Simulation summary

AgCu₂SbTe₄ (No. 121) by TASK => density of states within about 0.2 eV of the Fermi energy 0.130 states/eV per atom
WPtCu (No. 129) by GAM => density of states within about 0.2 eV of the Fermi energy 0.409 states/eV per atom
lanthanum dibromide (LaBr₂) (No. 160) by r²SCAN+D4 (remark: doubtful: the average over energy may be far from the value at the Fermi level itself, and can even change the other way) => density of states within about 0.2 eV of the Fermi energy 1.482 states/eV per atom
HfPdAgCd (F-43m) by rMS-RPBEl => density of states within about 0.2 eV of the Fermi energy 0.618 states/eV per atom, mean Fermi velocity ⟨vF⟩ 4.812 10⁵ m/s
InAlSi2 (P4/mmm) by DFT (r2SCAN) => density of states within about 0.2 eV of the Fermi energy 0.426 states/eV per atom, mean Fermi velocity ⟨vF⟩ 10.14 10⁵ m/s
orthorhombic ruthenium diboride by r²SCAN+SOC => density of states within about 0.2 eV of the Fermi energy 0.192 states/eV per atom
face-centered cubic platinum by DFT (r2SCAN) => density of states within about 0.2 eV of the Fermi energy 1.746 states/eV per atom, mean Fermi velocity ⟨vF⟩ 4.386 10⁵ m/s, unscreened plasma energy averaged over polarisation directions 8.862 eV, ρ0λ averaged over transport directions 3.598 10⁻¹⁶ Ω m²; vs experiment: plasma energy = 5.15 eV (fcc, optical)
Ag2NiO2 (R-3m) by hybrid DFT (HSE06) (remark: doubtful: it relaxed to a cell whose proportions differ from the given one's by over 8%) => density of states within about 0.2 eV of the Fermi energy 0.217 states/eV per atom, spin polarization ratio near the Fermi energy 60.70 %, largest local magnetic moment (spin contribution) 1.433 μB